DFT results

| Formula | Symmetry | Case | Theory | Result |
|---|---|---|---|---|
| tetragonal Pt4PdNi5(101) surface | P4/mmm, No. 123 | 10.6 Å film | DFT (r2SCAN) | mean nearest-neighbour (NN) spacing 2.527 angstrom; film thickness (nucleus to nucleus) 10.03 angstrom; shortest interatomic distance 2.349 angstrom |
| orthorhombic Pt2NiCu5 | Pbam, No. 55 | neutral Vac_Cu (site 2 of 3), 32-atom cell | DFT (r2SCAN) | average DOS within approximately ±0.4 eV of the Fermi level 0.737 states/eV per atom |